Computed values

| Formula | Functional | Remark | Result |
|---|---|---|---|
| isolated Ni adatom at the A-type step (square microfacet) of Ir(111) | transition-state theory on PBEsol with r2SCAN+rVV10's prefactor | the same calculation in r2SCAN+rVV10 missed its lab check on barriers; functionals disagree on its spin | rate constant k(25 °C) per path for hops along the step's lower edge 0.012 s⁻¹; rate constant k(100 °C) per path for hops along the step's lower edge 11 s⁻¹; rate constant k(250 °C) per path for hops along the step's lower edge 27000 s⁻¹; rate constant k(400 °C) per path for hops along the step's lower edge 2e+06 s⁻¹ |
| isolated In adatom at the A-type step (square microfacet) of Ni(111) | transition-state theory on RPBE | the same calculation in r2SCAN+rVV10 missed its lab check on barriers; only a scale, as the barrier is under 3 kT | rate constant k(400 °C) per path for hops along the step's lower edge 1.3e+11 s⁻¹ |
| isolated Al adatom at an Ti-alloyed B-type step edge on Al(111) (Ti in alternate edge sites) | transition-state theory on r2SCAN+rVV10 with PBEsol's prefactor | this method missed its lab check on barriers; the slab's magnetism may be an artefact; the added element's arrangement is assumed; the prefactor is assumed, and may be tenfold off | rate constant k(25 °C) per path for hops along the step's lower edge 4e+06 s⁻¹; rate constant k(100 °C) per path for hops along the step's lower edge 6e+07 s⁻¹; rate constant k(250 °C) per path for hops along the step's lower edge 1.3e+09 s⁻¹; rate constant k(400 °C) per path for hops along the step's lower edge 7.3e+09 s⁻¹ |
| a single Mn adatom at a close-packed step of V(110) | transition-state theory on RPBE with PBEsol's prefactor | the same calculation in r2SCAN+rVV10 missed its lab check on barriers; functionals disagree on its spin | rate constant k(25 °C) per path for hops along the step's lower edge 1.1e+09 s⁻¹; rate constant k(100 °C) per path for hops along the step's lower edge 5.9e+09 s⁻¹; rate constant k(250 °C) per path for hops along the step's lower edge 3.9e+10 s⁻¹; rate constant k(400 °C) per path for hops along the step's lower edge 1.1e+11 s⁻¹ |
| lone Ta adatom on stepped Re(0001) at the B step (triangular microfacet) | transition-state theory on r2SCAN+rVV10 | this method missed its lab check on barriers | rate constant k(25 °C) per path for hops along the step's lower edge 980000 s⁻¹; rate constant k(100 °C) per path for hops along the step's lower edge 1.8e+07 s⁻¹; rate constant k(250 °C) per path for hops along the step's lower edge 4.9e+08 s⁻¹; rate constant k(400 °C) per path for hops along the step's lower edge 3.1e+09 s⁻¹ |
| lone Ni adatom on stepped Hf(0001) at the B step (triangular microfacet) | transition-state theory on r2SCAN+rVV10 with PBEsol's prefactor | this method missed its lab check on barriers; the slab's magnetism may be an artefact; only a scale, as the barrier is under 3 kT | rate constant k(400 °C) per path for hops along the step's lower edge 1.1e+11 s⁻¹ |
| a single Sn adatom at a B step (with a triangular microfacet) of Cu(111) | transition-state theory on RPBE with r2SCAN+rVV10's prefactor | the same calculation in r2SCAN+rVV10 missed its lab check on barriers | rate constant k(25 °C) per path for hops along the step's lower edge 1e+08 s⁻¹; rate constant k(100 °C) per path for hops along the step's lower edge 7.1e+08 s⁻¹; rate constant k(250 °C) per path for hops along the step's lower edge 6.6e+09 s⁻¹; rate constant k(400 °C) per path for hops along the step's lower edge 2.3e+10 s⁻¹ |
| lone In adatom on stepped Zn(0001) at the B step (triangular microfacet) | transition-state theory on r2SCAN+rVV10 | this method missed its lab check on barriers; only a scale, as the barrier is under 3 kT | rate constant k(25 °C) per path for hops along the step's lower edge 8.1e+10 s⁻¹; rate constant k(100 °C) per path for hops along the step's lower edge 1.3e+11 s⁻¹; rate constant k(250 °C) per path for hops along the step's lower edge 2.3e+11 s⁻¹; rate constant k(400 °C) per path for hops along the step's lower edge 3.1e+11 s⁻¹ |
| isolated Sb adatom at the A-type step (square microfacet) of Os(0001) | transition-state theory on PBEsol with r2SCAN+rVV10's prefactor | the same calculation in r2SCAN+rVV10 missed its lab check on barriers | rate constant k(25 °C) per path for hops along the step's lower edge 2.8 s⁻¹; rate constant k(100 °C) per path for hops along the step's lower edge 740 s⁻¹; rate constant k(250 °C) per path for hops along the step's lower edge 430000 s⁻¹; rate constant k(400 °C) per path for hops along the step's lower edge 1.5e+07 s⁻¹ |
| isolated Au adatom at the A-type step (square microfacet) of Pd(111) | transition-state theory on PBEsol | the same calculation in r2SCAN+rVV10 missed its lab check on barriers | rate constant k(25 °C) per path for hops along the step's lower edge 84000 s⁻¹; rate constant k(100 °C) per path for hops along the step's lower edge 2.6e+06 s⁻¹; rate constant k(250 °C) per path for hops along the step's lower edge 1.3e+08 s⁻¹; rate constant k(400 °C) per path for hops along the step's lower edge 1.2e+09 s⁻¹ |
| single titanium adatom at a close-packed step of W(110) | transition-state theory on RPBE with r2SCAN+rVV10's prefactor | the same calculation in r2SCAN+rVV10 missed its lab check on barriers | rate constant k(25 °C) per path for hops along the step's lower edge 1200 s⁻¹; rate constant k(100 °C) per path for hops along the step's lower edge 98000 s⁻¹; rate constant k(250 °C) per path for hops along the step's lower edge 1.4e+07 s⁻¹; rate constant k(400 °C) per path for hops along the step's lower edge 2.2e+08 s⁻¹ |
| single molybdenum adatom at a close-packed step of Nb(110) | transition-state theory on RPBE with PBEsol's prefactor | the same calculation in r2SCAN+rVV10 missed its lab check on barriers; the adatom is metastable, as it's lower once it enters or rearranges the surface; the slab's magnetism may be an artefact | rate constant k(25 °C) per path for hops along the step's lower edge 870000 s⁻¹; rate constant k(100 °C) per path for hops along the step's lower edge 1.7e+07 s⁻¹; rate constant k(250 °C) per path for hops along the step's lower edge 4.7e+08 s⁻¹; rate constant k(400 °C) per path for hops along the step's lower edge 3e+09 s⁻¹ |
| lone Pt adatom on stepped Zr(0001) at the B step (triangular microfacet) | transition-state theory on PBEsol | the same calculation in r2SCAN+rVV10 missed its lab check on barriers | rate constant k(25 °C) per path for hops along the step's lower edge 9.4e+09 s⁻¹; rate constant k(100 °C) per path for hops along the step's lower edge 2.5e+10 s⁻¹ |
| isolated Mo adatom at the A-type step (square microfacet) of Mg(0001) | transition-state theory on RPBE with r2SCAN+rVV10's prefactor | the same calculation in r2SCAN+rVV10 missed its lab check on barriers; the adatom is metastable, as it's lower once it enters or rearranges the surface | rate constant k(25 °C) per path for hops along the step's lower edge 1.7e+06 s⁻¹; rate constant k(100 °C) per path for hops along the step's lower edge 2.9e+07 s⁻¹; rate constant k(250 °C) per path for hops along the step's lower edge 7.6e+08 s⁻¹; rate constant k(400 °C) per path for hops along the step's lower edge 4.6e+09 s⁻¹ |